Computed values

- clean (111) surface of platinum, C atom (bonded to O and Mo; one of 3 alike) of intact adsorbed Mo(CO)6, surface coverage 0.94 nm⁻²: RPBE ΔSCF on r2SCAN+rVV10 geometries (remark: not checked against measurements; at best metastable, as a reacted form is lower) core-level C 1s binding-energy shift (relative to C bonded to O and Mo in gaseous hexacarbonylmolybdenum, after adding the adsorbate-free surface's work function) -1.91 eV